Computed values

Ca₄S₃ (R3̄m) by DFT-PBEsol => N(E) within ~0.2 eV of EF 0.257 states/eV per atom, modulus of rigidity (Hill average) 26.81 GPa, modulus of elasticity (Hill average) 67.40 GPa, elastic tensor component C11 87.36 GPa, elastic tensor component C12 27.71 GPa, elastic tensor component C13 24.75 GPa
Ge₂NiSr (R3̄m), (112̄0) facet, 6.0 Å film by DFT-r2SCAN => WF 3.34 eV
Co₂Fe₃ (I4/mmm), (001) facet, 21.1 Å film by DFT-HSE06 => N(E) within ~0.2 eV of EF 0.289 states/eV per atom, spin polarisation of the electronic states near the Fermi level -18.79 %, highest spin moment of any atom 3.418 Bohr magnetons
double perovskite Ca₂FeO₆Os, neutral fluorine in an interstitial position, 40-atom cell, from the pure elements by mBEEF (remark: doubtful: it includes the strain energy of another functional's geometry) => ΔEf 0.09 eV